We ran r2SCAN meta-GGA on fcc Rh symmetric tilt Σ5 (310)/[001] GB with Ta solute (substitutional at the most compressed Rh site, one solute per 0.91 nm²) (remark: this method missed its lab check) and found that its segregation energy ΔE_seg from a bulk Rh substitutional site (negative if bound) is -0.23 eV. We ran r2SCAN meta-GGA on Cu segregant at the coincidence interface between Rh(111) and β-Si3N4(0001) (solute on the most open Rh site, one per 1.56 nm², 25:3 cell match, 30° rotation, Si3N4 strain 2% and 2%) (remark: not checked against measurements; an idealized interface, with no sites tried inside the Si3N4) and found that its segregation energy ΔE_seg from a bulk Rh substitutional site (negative if bound) is -0.51 eV. When Mo at the coincidence interface of Rh(111) with Ti-terminated TiN(111) (substituting on the most compressed Rh site, one solute atom per 1.00 nm², matched at 16:13 surface cells, rotated by 13.9°, TiN strained by -0.4% and -0.4%) is calculated with r2SCAN meta-GGA (remark: not checked against measurements; an idealized interface, with no sites tried inside the TiN), the segregation energy ΔE_seg from a bulk Rh substitutional site (negative if bound) is 0.28 eV.